hexagonal Ca2ZnP2 (space group P63/mmc, No. 194) / r2SCAN shifted to the HSE06 gap / n_⊥c (λ = 589 nm) 3.26 / index of refraction along c at a wavelength of 589 nm 4.64